Simulation summary

Q: What does PET-OMat-S (machine-learned potential) give for Pt3Al (space group Pm-3m) (+1.5% uniaxial strain along [110])?
A: The E_strained − E_unstrained is 2.093 meV atom⁻¹ and the uniaxial stress (tension positive) is 2.818 GPa.

Task: estimate the GFN1-xTB (tight binding) result for In3Ga3Al2As8 (space group P3m1) (-1.2% biaxial strain in the (0001) plane).
Answer: E_strained − E_unstrained 2.474 meV atom⁻¹ and average in-plane stress (σ_xx + σ_yy)/2 (tensile > 0) -1.393 GPa

Q: What does vdW-DF-cx give for alpha-quartz SiO2 (space group P3_221) (+1.2% biaxial strain in the (10-10) plane)?
A: The E_strained − E_unstrained is 1.147 meV atom⁻¹ and the average in-plane stress (σ_xx + σ_yy)/2 (tensile > 0) is 1.398 GPa.

Task: estimate the PBEsol result for wurtzite AlSb (-2.25% biaxial strain in the (10-10) plane, other dimensions held).
Answer: E_strained − E_unstrained 12.81 meV atom⁻¹ and average in-plane stress (σ_xx + σ_yy)/2 (tensile > 0) -3.212 GPa